Calculated properties

With HSE06, we obtain for Ca2GeSi in Amm2 a density of states N(E) averaged over approximately E_F ± 0.2 eV of 0.311 states/eV per atom and an avg. Fermi velocity v_F of 3.984 10⁵ m/s.
Calculations on RbBr2 in I4/mmm with B1WC yield a calculated E_g of 3.2 eV.
With HSE06, we obtain for CoIrSi2 in Pmn21, no. 31 (using the IrPdSi2 cell parameters) a calculated E_g of 0.0 eV.
With HSE06, we obtain for Ga3InN3As in Cm, no. 8 (+1% (010) biaxial strain) a volume per atom of 15 Å^3/atom.
With HSE06, we obtain for PtAuIn in Imma a θ_D from elastic constants of 230.9 K.
With r2SCAN, we obtain for WZrB4 in Immm, no. 71 a formation energy of -0.6 eV per atom.
With SevenNet-0 (machine-learned potential), we obtain for GaIn3S4Te2 in Cm, no. 8 a wavenumber of the lowest-lying optical phonon at the Brillouin zone centre (negative if imaginary) of 15.01 cm⁻¹.
With LDA, we obtain for AuLaO2 in R-3m, no. 166 (+1.5% (0001) biaxial strain) (remark: without LO-TO splitting) a maximum zone-center phonon frequency (no LO-TO splitting) of 657 cm⁻¹.
With PBEsol, we obtain for Sn2CdZnP2As2 in C2, no. 5 a volume per atom of 25 Å^3/atom.
With PBEsol, we obtain for WAlO4 in P21/c an O–neighbour distance averaged over the 3 closest atoms of 1.942 angstrom.
Calculations on Zn2Mg2S3Se in P3m1, no. 156 with PET-OMat-S (machine-learned potential) yield a formation energy of -1.1 eV per atom.
Calculations on Ti2HfSe6 in R-3, no. 148 with HSE06+D3(BJ) yield a volume per atom of 21 Å^3/atom.
With LDA, we obtain for FeCu2SiS4 in I-42m, no. 121 (remark: not the ground state) a net spin moment of 0.5 Bohr magnetons per atom.
Calculations on ZnMgTe2 in I-42d, no. 122 with PET-OMAD-S (machine-learned potential) yield a volume per atom of 31 Å^3/atom.
Calculations on NbAl2LiO6 in R3, no. 146 with r2SCAN (remark: without LO-TO splitting) yield a maximum zone-center phonon frequency (no LO-TO splitting) of 750 cm⁻¹.
With HSE06, we obtain for CrRbF6 in R-3, no. 148 (-3.6% (0001) biaxial strain, out-of-plane dimension fixed) a net spin moment of 0.1 Bohr magnetons per atom.